Computed values

Compound & Case & Functional & Remark & Result \\
\hline
tetragonal (P42/nmc) HfO2 with La on 6.25% of the cation sites and compensating vacancies on 1.56% of the O sites & clamped to the polar phase's (111) plane at +3% biaxial strain, in its own lowest orientation, one quasi-random Hf30La2O63 cell & r2SCAN+rVV10 & not checked against measurements; the tetragonal cell is distorted, and is tetragonal only on average & smallest of the three pseudocubic lattice parameters 5.144 Å; b$_{pc}$ (a$_{pc}$ ≤ b$_{pc}$ ≤ c$_{pc}$) 5.150 Å; pseudocubic long-axis length 5.238 Å \\
P42/nmc tetragonal Hf$_{0.5}$Zr$_{0.5}$O$_{2}$, Tb on 18.8% of cation sites, compensating O vacancies on 4.69% of O sites & 0 GPa, Hf$_{13}$Zr$_{13}$Tb$_{6}$O$_{61}$ quasirandom supercell, single configuration & LDA & not checked against measurements; the tetragonal cell is distorted, and is tetragonal only on average; nearer to cubic than to tetragonal & smallest of the three pseudocubic lattice parameters 5.082 Å; b$_{pc}$ (a$_{pc}$ ≤ b$_{pc}$ ≤ c$_{pc}$) 5.089 Å; pseudocubic long-axis length 5.090 Å \\
HfO$_{2}$ in the tetragonal P42/nmc phase with 6.25% silicon and 6.25% titanium substitution on the cation sublattice & 0 GPa, Hf$_{28}$Si$_{2}$Ti$_{2}$O$_{64}$ quasirandom supercell, single configuration & LDA & not checked against measurements; the tetragonal cell is distorted, and is tetragonal only on average & smallest of the three pseudocubic lattice parameters 4.965 Å; b$_{pc}$ (a$_{pc}$ ≤ b$_{pc}$ ≤ c$_{pc}$) 4.978 Å; pseudocubic long-axis length 5.142 Å \\
antipolar orthorhombic (Pbca) HfO2 with Y on 6.25% of the cation sites and P on 6.25% of the cation sites & stress-free, one quasi-random Hf28Y2P2O64 cell & LDA & not checked against measurements & smallest of the three pseudocubic lattice parameters 5.017 Å; b$_{pc}$ (a$_{pc}$ ≤ b$_{pc}$ ≤ c$_{pc}$) 5.027 Å; pseudocubic long-axis length 5.171 Å \\
tetragonal (P42/nmc) Hf0.5Zr0.5O2 with Cr on 12.5% of the cation sites and compensating vacancies on 3.12% of the O sites & stress-free, one quasi-random Hf14Zr14Cr4O62 cell & r²SCAN & not checked against measurements; the tetragonal cell is distorted, and is tetragonal only on average & smallest of the three pseudocubic lattice parameters 5.053 Å \\
HfO$_{2}$ (Pbcn, SG 60) with holmium at 6.25% of cation sites, charge neutrality being kept by oxygen vacancies at 1.56% of oxygen sites & 0 GPa, Hf$_{30}$Ho$_{2}$O$_{63}$ quasirandom supercell, single configuration & r2SCAN+rVV10 & not checked against measurements & smallest of the three pseudocubic lattice parameters 4.960 Å; b$_{pc}$ (a$_{pc}$ ≤ b$_{pc}$ ≤ c$_{pc}$) 5.198 Å; pseudocubic long-axis length 5.645 Å \\
antipolar Pbca phase of ZrO$_{2}$ with Ca substituted on 6.25% of the cation sites and 3.12% of the O sites vacant for charge compensation & ε$_{xx}$ = ε$_{yy}$ = +2% referred to the polar phase's (111) plane, this phase's own lowest-energy orientation, one SQS realization, Zr$_{30}$Ca$_{2}$O$_{62}$ & r2SCAN+rVV10 & not checked against measurements & smallest of the three pseudocubic lattice parameters 5.100 Å; b$_{pc}$ (a$_{pc}$ ≤ b$_{pc}$ ≤ c$_{pc}$) 5.161 Å; pseudocubic long-axis length 5.291 Å \\
N-doped antipolar Pbca ZrO$_{2}$ (3.12% of anion sites) with charge-compensating vacancies on 1.56% of the O sites & lattice-matched to the (001) plane of the polar phase at 0% biaxial strain, in its own lowest-energy orientation, Zr$_{32}$O$_{61}$N$_{2}$ supercell & r2SCAN+rVV10 & not checked against measurements & smallest of the three pseudocubic lattice parameters 5.064 Å; b$_{pc}$ (a$_{pc}$ ≤ b$_{pc}$ ≤ c$_{pc}$) 5.093 Å; pseudocubic long-axis length 5.266 Å \\
antipolar Pbca phase of ZrO$_{2}$ with Pr substituted on 12.5% of the cation sites and 3.12% of the O sites vacant for charge compensation & 0 GPa, Zr$_{28}$Pr$_{4}$O$_{62}$ quasirandom supercell, single configuration & r2SCAN+rVV10 & not checked against measurements & smallest of the three pseudocubic lattice parameters 5.125 Å; b$_{pc}$ (a$_{pc}$ ≤ b$_{pc}$ ≤ c$_{pc}$) 5.177 Å; pseudocubic long-axis length 5.258 Å \\
antipolar Pbca phase of ZrO$_{2}$ with Lu substituted on 6.25% of the cation sites and 1.56% of the O sites vacant for charge compensation & ε$_{xx}$ = ε$_{yy}$ = +2% referred to the polar phase's (001) plane, this phase's own lowest-energy orientation, one SQS realization, Zr$_{30}$Lu$_{2}$O$_{63}$ & LDA & not checked against measurements & smallest of the three pseudocubic lattice parameters 4.918 Å; b$_{pc}$ (a$_{pc}$ ≤ b$_{pc}$ ≤ c$_{pc}$) 5.127 Å; pseudocubic long-axis length 5.320 Å \\
monoclinic ZrO$_{2}$, space group P21/c, doped with terbium (18.8% of cation sites) and containing 4.69% compensating oxygen vacancies & 0 GPa, Zr$_{26}$Tb$_{6}$O$_{61}$ quasirandom supercell, single configuration & LDA & not checked against measurements & smallest of the three pseudocubic lattice parameters 5.163 Å; b$_{pc}$ (a$_{pc}$ ≤ b$_{pc}$ ≤ c$_{pc}$) 5.193 Å; pseudocubic long-axis length 5.288 Å \\
Mg-doped polar orthorhombic HfO$_{2}$ (Pca2₁) with Mg on 6.25% of cation sites and charge-compensating vacancies on 3.12% of O sites & ε$_{xx}$ = ε$_{yy}$ = -2% referred to the polar phase's (001) plane, this phase's own lowest-energy orientation, one SQS realization, Hf$_{30}$Mg$_{2}$O$_{62}$ & LDA & not checked against measurements & smallest of the three pseudocubic lattice parameters 4.882 Å; b$_{pc}$ (a$_{pc}$ ≤ b$_{pc}$ ≤ c$_{pc}$) 5.052 Å; pseudocubic long-axis length 5.188 Å \\
polar orthorhombic (Pca21) HfO2 with Sn on 6.25% of the cation sites & clamped to the polar phase's (001) plane at +2% biaxial strain, in its own lowest orientation, one quasi-random Hf30Sn2O64 cell & r²SCAN & not checked against measurements & smallest of the three pseudocubic lattice parameters 4.982 Å; b$_{pc}$ (a$_{pc}$ ≤ b$_{pc}$ ≤ c$_{pc}$) 5.128 Å; pseudocubic long-axis length 5.360 Å \\
antipolar Pbca phase of ZrO$_{2}$ with La substituted on 12.5% of the cation sites and 3.12% of the O sites vacant for charge compensation & ε$_{xx}$ = ε$_{yy}$ = +2% referred to the polar phase's (111) plane, this phase's own lowest-energy orientation, one SQS realization, Zr$_{28}$La$_{4}$O$_{62}$ & r²SCAN & not checked against measurements & smallest of the three pseudocubic lattice parameters 5.184 Å; b$_{pc}$ (a$_{pc}$ ≤ b$_{pc}$ ≤ c$_{pc}$) 5.228 Å; pseudocubic long-axis length 5.327 Å \\
O-deficient Mg-doped monoclinic Hf$_{0.5}$Zr$_{0.5}$O$_{2}$ (P21/c), 3.12% of cations replaced by Mg, 1.56% of O sites vacant to balance the dopant and 1.56% more vacant and uncompensated & 0 GPa, Zr$_{16}$Hf$_{15}$MgO$_{62}$ quasirandom supercell, single configuration & HSE06 & not checked against measurements & smallest of the three pseudocubic lattice parameters 5.140 Å; b$_{pc}$ (a$_{pc}$ ≤ b$_{pc}$ ≤ c$_{pc}$) 5.175 Å; pseudocubic long-axis length 5.305 Å \\
antipolar orthorhombic (Pbca) HfO2 with Er on 6.25% of the cation sites and compensating vacancies on 1.56% of the O sites & clamped to the polar phase's (111) plane at 0% biaxial strain, in its own lowest orientation, one quasi-random Hf30Er2O63 cell & r2SCAN+rVV10 & not checked against measurements & smallest of the three pseudocubic lattice parameters 5.036 Å; b$_{pc}$ (a$_{pc}$ ≤ b$_{pc}$ ≤ c$_{pc}$) 5.068 Å; pseudocubic long-axis length 5.226 Å \\